Cd4PbS3Se2 in Imm2
functional: hybrid DFT (HSE06)
formation energy from the elements: -0.67 eV/atom

MnNbNi2 in I4/mmm, 120° spiral spin structure
functional: hybrid DFT (HSE06)
total magnetic moment per atom: 0.00 μB/atom

ordered MgTe0.2Se0.8 in Immm, (100)-plane biaxial strain: +2%
functional: GW (G0W0 from r2SCAN)
theoretical E_gap: 1.82 eV

Sb2Sc in P4/nmm
functional: DFT (r2SCAN)
average DOS within approximately ±0.4 eV of the Fermi level: 0.552 states/eV per atom
highest Gamma-point phonon wavenumber of the calculated cell: 204.9 cm⁻¹

AgAl3Ni2 in P3m1
functional: r2SCAN+SOC
average DOS within approximately ±0.2 eV of the Fermi level: 0.413 states/eV per atom

ordered MgS0.25Te0.75 in P3m1
functional: DFT (PBEsol)
lowest zone-centre optic mode frequency (negative when imaginary): 28.36 cm⁻¹

Pd2PtV3 in P4/mmm, +2.4% uniaxial strain parallel to [110]
functional: mBEEF
mean atomic volume: 13.7 Å3/atom

RbYbSe2 in R-3m
functional: CAM-B3LYP
remark: 4f levels left out
theoretical E_gap: 5.66 eV

Mg3Se4Sn in I-42m
functional: DFT (PBEsol)
formation energy from the elements: -0.91 eV/atom

AgAlCuTi in F-43m, at the lattice parameters of ScAgCuAl
functional: hybrid DFT (HSE06)
average DOS within approximately ±0.2 eV of the Fermi level: 0.396 states/eV per atom
mean Fermi velocity ⟨vF⟩: 5.831 10⁵ m/s

Ti4Mn3Rh in P4/mmm, -1.5% uniaxial strain along [110]
functional: DFT (r2SCAN)
mean atomic volume: 13.4 Å3/atom

Xe in Im-3m, applied [001]–[110] shear of +2.4%
functional: HSE06+D3
theoretical E_gap: 7.35 eV
lab value: unstrained Xe (solid, Fm-3m): band gap 9.27 eV